Simulation summary

compound & space group & theory & remark & formation energy referenced to the R$\bar{3}$m phases of RbClF$_2$ and RbIF$_2$ [meV atom⁻¹] \\
\hline
ClF$_6$I$_2$Rb$_3$ & No. 12 & PBEsol+D3(BJ) & doubtful: it includes the strain energy of another functional's geometry & 3.618 \\